{"formula": "aqueous-phase reaction of OH⁻ with Si(SiH₃)F₂-SiH₃ (Si cluster model) that breaks the Si-Si bond", "case": "with 6 extra explicit water molecules and 1 M etchant, via an associative route", "xc": "LC-ωPBE-D3(BJ)/SMD//B3LYP-D4", "remark": "this method missed its lab check", "ΔG(separated reactants → reactant complex) at 25 °C [kJ/mol]": 19.9, "free-energy difference at 25 °C (first intermediate, an adduct, minus separated reactants) [kJ/mol]": -53.2, "ΔG(separated reactants → Int2) at 25 °C, with the bond cleaved and a new substituent on the central atom [kJ/mol]": 3.8, "ΔG(TS3, 2 H transfers) vs. separated reactants at 25 °C [kJ/mol]": 1.6, "Gibbs free energy change from the separated reactants to the product complex at 25 °C [kJ/mol]": -153.6}
{"formula": "water-phase oxidation of Ge-H in the SiGe model cluster Ge(SiH₃)₃-H by H₂O₂ with HCl", "case": "3 additional explicit water molecules, 1 M preassociated etchant, single-step oxidation", "xc": "ωB97M-V/C-PCM//B3LYP-D4", "remark": "this method missed its lab check", "ΔG(separated reactants → reactant complex) at 25 °C [kJ/mol]": 38.9, "Gibbs energy of the transition state relative to the separated reactants (Ge-O forms, H-O forms, Ge-H breaks, O-O breaks and H transfer, 25 °C) [kJ/mol]": 125.7, "Gibbs free energy change from the separated reactants to the product complex at 25 °C [kJ/mol]": -369.4}
{"formula": "aqueous oxidation of the Si-Si bond of SiH2-SiH2 in the ring SiH2(SiH2)4 (a cluster model of amorphous silicon) by H2O2", "case": "3 extra explicit H2O, [etchant] = 1 M, multistep oxidation pathway", "xc": "ωB97M-V/C-PCM//B3LYP-D4", "remark": "this method missed its lab check", "ΔG(separated reactants → reactant complex) at 25 °C [kJ/mol]": 29.1, "Gibbs free energy of the intermediate (adduct) relative to the separated reactants at 25 °C [kJ/mol]": 111.5, "G(TS2) − G(separated reactants) for Si–O bond making, Si–Si and O–O bond breaking and H transfer at 25 °C [kJ/mol]": 139.7, "Gibbs free energy change from the separated reactants to the product complex at 25 °C [kJ/mol]": -461.6}
{"formula": "water attack facilitated by H₂SO₄(aq) on the SiN_x model cluster Si(OH)₃-NHSiH₃ with rupture of the Si–N bond", "case": "3 additional explicit water molecules, 1 M preassociated etchant, associative pathway", "xc": "ωB97M-V/C-PCM//B3LYP-D4", "remark": "this method missed its lab check", "ΔG(separated reactants → reactant complex) at 25 °C [kJ/mol]": 3.9}
{"formula": "aqueous reaction Si(NH₂)₃-NHSiF₃ + HF + H₃O⁺ (Si–N cleavage, silicon nitride cluster model)", "case": "3 additional explicit water molecules, 1 M preassociated etchant, associative pathway", "xc": "r²SCAN-D4/SMD//B3LYP-D4", "remark": "this method missed its lab check", "ΔG(separated reactants → reactant complex) at 25 °C [kJ/mol]": -29.2, "free-energy difference at 25 °C (first intermediate, an adduct, minus separated reactants) [kJ/mol]": -69.0, "G(INT2, adduct) − G(separated reactants) at 25 °C [kJ/mol]": -107.2, "ΔG(TS3, Si–O formation) vs. separated reactants at 25 °C [kJ/mol]": -81.0, "Gibbs free energy change for forming the third intermediate (adduct) from the isolated reactants at 25 °C [kJ/mol]": -99.4, "ΔG_TS4 relative to the sum of the isolated reactants (transfer of 4 H, T = 25 °C) [kJ/mol]": -99.9}
{"formula": "hydrolytic cleavage of the silicon–oxygen bond of the SiO₂ model compound Si(OH)F₂-OSiH₃ by H2O in an aqueous medium", "case": "1 additional explicit water molecule(s), neat water, associative pathway", "xc": "ωB97M-V/C-PCM//B3LYP-D4", "remark": "this method missed its lab check", "ΔG(separated reactants → reactant complex) at 25 °C [kJ/mol]": 7.6, "ΔG‡(TS1) vs. separated reactants (Si–O formation, 25 °C) [kJ/mol]": 27.7, "free-energy difference at 25 °C (first intermediate, an adduct, minus separated reactants) [kJ/mol]": 29.3, "relative Gibbs energy of TS2 (hydrogen transfer, 25 °C, separated reactants as zero) [kJ/mol]": 79.1, "G(INT2, adduct) − G(separated reactants) at 25 °C [kJ/mol]": 69.2, "Gibbs free energy change for forming the third intermediate (adduct) from the isolated reactants at 25 °C [kJ/mol]": 42.2}
{"formula": "the aqueous cleavage of the Ge-O bond of Ge(GeH3)(OH)2-OGeH3 (a cluster model of germanium's native oxide) by OH⁻", "case": "3 further explicit waters, etchant at 1 mol/L, associative path", "xc": "ωB97M-V/SMD//B3LYP-D4", "remark": "this method missed its lab check", "ΔG(separated reactants → reactant complex) at 25 °C [kJ/mol]": 11.6, "ΔG‡(TS1) vs. separated reactants (Ge–O formation, 25 °C) [kJ/mol]": 32.8, "Gibbs free energy of the intermediate (adduct) relative to the separated reactants at 25 °C [kJ/mol]": 11.1, "Gibbs free energy change ΔG on going from the separated reactants to the second TS (Ge–O scission) at 25 °C [kJ/mol]": 30.9, "Gibbs free energy change from the separated reactants to the product complex at 25 °C [kJ/mol]": 6.8}
{"formula": "wet-etch step in which aqueous HF₂⁻ and NH₄⁺ together break the Si-N bond of the SiCN model Si(CH₃)(NH₂)₂-NHSiH₃", "case": "3 additional explicit water molecules, 1 M preassociated etchant, associative pathway", "xc": "r²SCAN-D4/SMD//B3LYP-D4", "remark": "this method missed its lab check", "ΔG(separated reactants → reactant complex) at 25 °C [kJ/mol]": -1.4, "ΔG‡(TS1) vs. separated reactants (Si–F formation, 25 °C) [kJ/mol]": 18.6, "free-energy difference at 25 °C (first intermediate, an adduct, minus separated reactants) [kJ/mol]": -35.9, "relative Gibbs energy of TS2 (hydrogen transfer, 25 °C, separated reactants as zero) [kJ/mol]": -28.5, "G(INT2, adduct) − G(separated reactants) at 25 °C [kJ/mol]": -29.0, "ΔG(TS3, Si–F formation) vs. separated reactants at 25 °C [kJ/mol]": -6.2}
{"formula": "the aqueous cleavage of the Si-O bond of Si(OH)3-OHf(OH)3 (a cluster model of a silicate of Hf) by H3PO4", "case": "3 further explicit waters, etchant at 1 mol/L, associative path", "xc": "ωB97M-V/SMD//B3LYP-D4", "remark": "this method missed its lab check; includes the metal's uptake of water; the metal may hold too few waters; forms with a further bridge, which can be much lower, were left out", "ΔG(separated reactants → reactant complex) at 25 °C [kJ/mol]": -76.6, "free energy of TS1 (Si–O formation with H transfer) relative to the isolated reactants at 25 °C [kJ/mol]": -17.3, "free-energy difference at 25 °C (first intermediate, an adduct, minus separated reactants) [kJ/mol]": -24.7, "relative Gibbs energy of TS2 (hydrogen transfer, 25 °C, separated reactants as zero) [kJ/mol]": -3.8, "G(INT2, adduct) − G(separated reactants) at 25 °C [kJ/mol]": -6.7, "Gibbs free energy change for forming the third intermediate (adduct) from the isolated reactants at 25 °C [kJ/mol]": -14.0}
{"formula": "cleavage of the Ga–O bond by aqueous HF₂⁻ in the GaCl₂(H₂O)-OGa(OH)₂(H₂O) cluster model of Ga₂O₃", "case": "explicit solvation by 3 further H2O, 1 mol dm⁻³ etchant, mechanism in which the metal first coordinates the new ligand", "xc": "LC-ωPBE-D3(BJ)/SMD//B3LYP-D4", "remark": "this method missed its lab check; includes the metal's uptake of water; the metal may hold too few waters; forms with a further bridge, which can be much lower, were left out", "ΔG(separated reactants → reactant complex) at 25 °C [kJ/mol]": -1.5, "ΔG‡(TS1) vs. separated reactants (Ga–F formation, 25 °C) [kJ/mol]": 24.5, "free energy of intermediate 1 (bond not yet cleaved, new ligand other than water bound to the metal) at 25 °C with respect to the separated reactants [kJ/mol]": -5.0, "ΔG(separated reactants → TS2) for Ga–F bond formation with transfer of H at 25 °C [kJ/mol]": 7.1, "Gibbs free energy of the second intermediate (bond intact, new non-water ligand on the metal) relative to the separated reactants at 25 °C [kJ/mol]": -11.4, "ΔG‡ for Ga-O bond cleavage via TS3 measured from the separated reactants at 25 °C [kJ/mol]": 19.1}
{"formula": "the aqueous cleavage of the Ge-O bond of Ge(GeH3)2(OH)-OGeH3 (a cluster model of germanium's native oxide) by F⁻", "case": "3 further explicit waters, etchant at 1 mol/L, associative path", "xc": "PBE0-D3(BJ)/SMD//B3LYP-D4", "remark": "this method missed its lab check", "ΔG(separated reactants → reactant complex) at 25 °C [kJ/mol]": 26.6, "ΔG‡(TS1) vs. separated reactants (Ge–F formation, 25 °C) [kJ/mol]": 52.6, "Gibbs free energy of the intermediate (adduct) relative to the separated reactants at 25 °C [kJ/mol]": 46.1, "ΔG(separated reactants → TS2) for Ge–O bond cleavage with transfer of hydrogen at 25 °C [kJ/mol]": 76.0, "Gibbs free energy change from the separated reactants to the product complex at 25 °C [kJ/mol]": 54.4}
{"formula": "the aqueous cleavage of the Si-O bond of Si(CH2CH2CF3)(OH)2-OSiH3 (a cluster model of a low-k film or a silane's monolayer) by HF2⁻", "case": "3 further explicit waters, etchant at 1 mol/L, associative path", "xc": "PBE0-D3(BJ)/SMD//B3LYP-D4", "remark": "this method missed its lab check", "ΔG(separated reactants → reactant complex) at 25 °C [kJ/mol]": 16.7, "ΔG‡(TS1) vs. separated reactants (Si–F formation, 25 °C) [kJ/mol]": 62.5, "Gibbs free energy of the intermediate (adduct) relative to the separated reactants at 25 °C [kJ/mol]": 52.4, "ΔG(separated reactants → TS2) for Si–O bond cleavage with transfer of hydrogen at 25 °C [kJ/mol]": 55.8, "Gibbs free energy change from the separated reactants to the product complex at 25 °C [kJ/mol]": 11.6}